Simulation summary

With ωB97M-V/C-PCM//B3LYP-D4, we obtain for the aqueous cleavage of the Si-Si bond of SiH(OH)-SiH2 in the ring SiH(OH)(SiH2)3 (a cluster model of amorphous silicon) by HF2⁻ (associative attack at 1 molar etchant, with 3 more water molecules included explicitly) (remark: this method missed its lab check) a ΔG‡(25 °C, largest rise from reactants or any earlier minimum) of 46.6 kJ mol⁻¹ and a log10 of the reaction rate per bond in 1/s from the Eyring equation at 25 °C with 1 M etchant of 4.6.

With PBE0-D3(BJ)/SMD//B3LYP-D4, we obtain for the aqueous Si(OSiH3)2F-OSiH3 + HCl reaction (Si–O cleavage, SiO2 cluster model) (with 3 additional explicit waters, etchant as a preformed complex at 1 M, direct adduct-free alternative to the lowest pathway located) (remark: this method missed its lab check) a ΔG‡(25 °C, largest rise from reactants or any earlier minimum) of 98.6 kJ mol⁻¹.